SnZnCu2Se4 in No. 121, Bi on the Se site, 1 in 16
functional: LDA
remark: doubtful: it includes the strain energy of another functional's geometry
energy of substitution: 1.6 eV

ZnIr3W2 in No. 123, Ga on the Zn site, 1 in 4
functional: PET-MAD-S 1.6 (machine-learned potential)
energy of substitution: -0.4 eV

TaPd in P4/nmm, Be substituting for Pd, 1 in 16
functional: r²SCAN+SOC
remark: doubtful: it includes the strain energy of another functional's geometry
energy of substitution: 1.1 eV

TiPd3La2Ge4 in No. 21, Cd on the Pd site (5-fold site), 1 in 9
functional: r²SCAN+SOC
remark: doubtful: it includes the strain energy of another functional's geometry
energy of substitution: 1.5 eV